Simulation summary

GeSi₃O₈ in No. 149, P312 ordering, 50% unlike pairs / DFT (PBEsol) / energy relative to the P3 ordering: 0.088 meV per atom
ZrTiSi₂O₈ in No. 150, P321 ordering, 100% unlike pairs / rigid-ion Morse (force field) / energy relative to the P3 ordering: 0.322 meV per atom